Simulation summary

Crystal & Symmetry & Case & Functional & Remark & Result \\
\hline
monoclinic Cs4Fe2O5 & No. 15 & Fe-site Mg (Mg_Fe), sublattice concentration 1/8 & DFT-HSE06 & not the ground state; doubtful: it includes the strain energy of another functional's geometry & energy of substitution 0.0 eV \\
tetragonal NbVFe2 & No. 123 & vanadium-site Ta (Ta_V), sublattice concentration 1/8 & DFT-r2SCAN & doubtful & density of states N(E) averaged over approximately E_F ± 0.4 eV 0.818 states/eV per atom; electron spin polarization in an energy window around E_F 20.68 %; total spin magnetic moment of the cell 18.8 μB; highest spin moment of any atom 2.305 μB \\
Mg4AuCu & I422 & - & r2SCAN+rVV10 & - & density of states N(E) averaged over approximately E_F ± 0.4 eV 0.338 states/eV per atom \\
monoclinic WTi3Mo2C6 & No. 12 & neutral vacancy on the Ti sublattice (V_Ti) (site 2 of 2), 36 atoms/cell & DFT-r2SCAN & - & mean radial shift ⟨Δr⟩ of the defect's first neighbours (negative if inward) 0.021 Å; maximum host-atom displacement Δr_max 0.126 Å \\
TaWMo2 & - & slab model of the (010) surface, ~9 Å thick, indexed on the ordered crystal's axes, outermost Mo replaced by Ru & DFT-PBEsol & - & work function φ 4.7 eV \\
delafossite silver indium oxide & No. 166 & Ag-site Se (Se_Ag), sublattice concentration 1/16 & DFT-PBEsol & doubtful: the moment doesn't fit the electron count, so bands are partly filled on this k-mesh & total spin magnetic moment of the cell 1.158 μB; highest spin moment of any atom 0.258 μB \\
InSbTe3 & Pnma & sheet, 4 layers & r2SCAN+D3(BJ) & - & average nearest-neighbor distance ⟨d_NN⟩ 2.806 Å; vertical distance between the top and bottom atoms 27.63 Å; mean spacing of neighbouring layers 7.379 Å \\
tetragonal Sr2Sc2Bi2S & No. 139 & (100) slab, 12.2 Å thick layer & HISS & - & work function φ 2.9 eV \\